Computed values

Within r2SCAN, HfTi₄Al (space group #65) is found to have an interband ε2 (0.5 eV) of 72, an interband ε2 (0.75 eV) of 53, an interband ε2 (1 eV) of 55, an interband ε2 (1.25 eV) of 40, an interband ε2 (1.5 eV) of 31 and an interband ε2 (2 eV) of 21.
TiMnRh2 (space group P4/mmm) was studied in r2SCAN, where its interband ε2 (3 eV) equals 25 and its interband ε2 (5 eV) equals 11.